Simulation summary

gaseous ZnCl2(SMe2), name: dichloro(dimethyl sulfide)zinc by binary-encounter-Bethe (BEB) theory on G0W0 levels//ωB97X-D3(BJ) (remark: not checked against measurements) → total electron-impact ionization cross section at 100 eV 18.8 Å², total electron-impact ionization cross section at 200 eV 15.1 Å², total electron-impact ionization cross section at 500 eV 9.07 Å², total electron-impact ionization cross section at 1000 eV 5.61 Å²
Ga3AlP4 [P-43m], interstitial B, an ordered alloy by r²SCAN with HSE06 band edges (remark: a lower state may be missing; a charge may not be stable) → (3+/+) thermodynamic transition level above the valence band edge 0.15 eV, (3+/+) thermodynamic transition level below the conduction band edge 2.14 eV, (+/0) thermodynamic transition level above the valence band edge 1.50 eV, (+/0) thermodynamic transition level below the conduction band edge 0.78 eV, (0/-) thermodynamic transition level above the valence band edge 1.58 eV, (0/-) thermodynamic transition level below the conduction band edge 0.70 eV
second transition state in the aqueous cleavage of the Si-O bond of Si(OSiH3)(OH)F-OSiH3 (a cluster model of SiO2) by HF with HCl, 3 further explicit waters, etchant at 1 mol/L, its parts already together, associative path; at this point: H transfer by B3LYP-D4/C-PCM → internuclear distance of the scissile Si–O bond to the leaving group 1.812 Å, magnitude of the imaginary frequency ν‡ 467 cm-1
Ge dangling bond with mixed back-bonding (two Si, one Ge) near SiO2-covered relaxed Si0.5Ge0.5(001), 1.4 Å into the Si0.5Ge0.5 from interface 1, total charge +1, reaction: Ge-H → bare Ge + H in a nearby bond by HSE06 + transition-state theory with a kT/h prefactor (remark: one path at one site in one model; this method missed its lab check) → base-10 logarithm of the reverse rate constant (s⁻¹) including zero-point energy at 125 °C 7.3, base-10 logarithm of the reverse rate constant (s⁻¹) including zero-point energy at 400 °C 9.8
ethylenediamine-assisted Si–O hydrolysis step in the aqueous etching of SiO2 (modeled by the Si(OSiH3)3-OH cluster), with 3 extra explicit water molecules and 1 M etchant, via an associative route by ωB97M-V/SMD//B3LYP-D4 (remark: this method missed its lab check) → gas-phase electronic component of the free-energy barrier at 25 °C 11.1 kJ mol⁻¹, implicit solvation contribution to the free energy barrier at 25 °C 32.4 kJ mol⁻¹, zero-point energy contribution to the Gibbs free energy of activation at 25 °C -1.3 kJ mol⁻¹, thermal enthalpy contribution to the Gibbs free energy of activation at 25 °C -5.1 kJ mol⁻¹, entropy term (-TΔS) of the free energy barrier at 25 °C 15.0 kJ mol⁻¹
IrO2 [P42/mnm], Sb migration by the vacancy mechanism, on Ir's site, paired with a vacancy of Ir by optB86b-vdW on r²SCAN geometries (remark: the same calculation in r2SCAN missed its lab check; a structure wasn't relaxed in its final electronic state) → extrinsic diffusion activation energy (fixed vacancy concentration) 4.39 eV
gallium monophosphide (GaP) [F-43m], C substituting for P at the Ga core of a 30° Shockley partial, Burgers vector 1/6⟨112⟩, line along ⟨110⟩, glide plane (111), core structure: glide set, with its core atoms paired along the line, one defect per 15.4 Å of line by HSE06 on r²SCAN geometries (remark: the same calculation in r2SCAN missed its lab check in Si; only the best place tried, as it's hardly bound or is repelled; includes the potential of a charged line, which depends on the cell) → dislocation binding energy with the Fermi level at the middle of the band gap, positive if attractive, defect charge -1 in the bulk and +1 at the dislocation core 0.09 eV
hafnium zirconate (HfZrO4) [Pc], Ti substituting for Hf paired with La substituting for Zr, polar orthorhombic phase, Hf and Zr in alternate (001) planes, charge -2, spin 1/2, about C1 symmetry, nucleus: Zr with 7 O at 2.05 to 2.26 Å, 3.47 Å from the atom with the most spin by HSE06 (remark: hardly checked against measurements for such a metal; the isotropic part is numerically unsure by about 3 MHz; the isotropic part lacks core polarization) → smallest-magnitude principal value of the ⁹¹Zr hyperfine tensor -2.35 MHz, ⁹¹Zr hyperfine interaction tensor eigenvalue of second-largest magnitude -2.64 MHz, ⁹¹Zr hyperfine interaction tensor eigenvalue of greatest magnitude -3.20 MHz
aqueous Ti(OH)3-OTi(OH)3 + H3PO4 reaction (Ti–O cleavage, TiO2 cluster model), 2 additional explicit water molecules, 1 M etchant, pathway in which the metal first binds the incoming group by r²SCAN-D4/SMD//B3LYP-D4 (remark: this method missed its lab check; includes the metal's uptake of water; the metal may hold too few waters; forms with a further bridge, which can be much lower, were left out) → ΔG of the reactant complex vs. separated reactants (25 °C) -26.9 kJ mol⁻¹, first transition-state free energy referenced to the reactants at infinite separation (titanium–oxygen bond formation, 25 °C) -25.1 kJ mol⁻¹, Gibbs free energy of the intermediate (bond intact, new non-water ligand on the metal) relative to the separated reactants at 25 °C -46.1 kJ mol⁻¹, G(TS2) − G(separated reactants) for the Ti–O bond-breaking step at 25 °C 7.0 kJ mol⁻¹, ΔG of the product complex vs. separated reactants (25 °C) -19.2 kJ mol⁻¹
reaction Al(CH3)2Cl* → Al(CH3)Cl* + CH3* on Al/Rh-terminated RhAl(110) precovered with 11.9 F per nm², simulation cell of 1.01 nm² in the surface plane by optB88-vdW//rev-vdW-DF2 (remark: the same calculation in rev-vdW-DF2 missed its lab check on clean surfaces' barriers; the layer has a lower arrangement that the search missed; the saddle has no imaginary mode on a rigid slab; the surface itself rearranges; the layer rearranges into a higher form than its reference, and a lower one may exist; may include a further rebuilding of the surface; it binds differently on the clean surface) → change in transition-state energy from the clean surface, with both energies relative to the gas -0.12 eV
amorphous InGaZnO4 with 6.9 OH/nm², band of the Ga-O stretch of O bonded to Ga and Si (one mode per cell) at the reacting site before the step O-H* + O-SiH2(NHtBu)* → (O)2SiH2* + tBuNH2 (earlier: SiH2(NHtBu)2 binds at O-H and loses NHtBu as tBuNH2), lateral cell size 1.2 nm² by r²SCAN+rVV10 (remark: one small patch, and a learned potential made the glass) → avg. bond length (stretching bonds) 1.795 Å, bond-parallel Cartesian force constant k_∥ between the two bonded atoms 17.7 eV/Å², portion of the band attributable to the stated motion 60 %
wurtzite cadmium(II) selenide, interstitial Au by HSE06 (remark: a lower state may be missing; a further charge may be stable; this method missed its lab check) → most positive stable charge 1 e, q_min (lowest stable charge state) 0.00 e